We ran HSE06 hybrid DFT on N_O-H complex near the a-HfO2/a-InGaZn4O7 interface (at a depth of 0.5 Å in amorphous InGaZn4O7 from interface 1) (remark: one site in one model; the defect moves or rebonds away from this site; its depth differs with its charge; the passivant doesn't stay bonded at the defect; includes a wider rearrangement of the stack; not checked against measurements) and found that its binding energy (positive if bound) relative to interstitial H 5.8 Å into the amorphous InGaZn4O7 (Fermi level at the VBM of amorphous InGaZn4O7) is -0.19 eV and its binding energy (positive if bound) relative to interstitial H 5.8 Å into the amorphous InGaZn4O7 (Fermi level at mid-gap of amorphous InGaZn4O7) is -0.19 eV.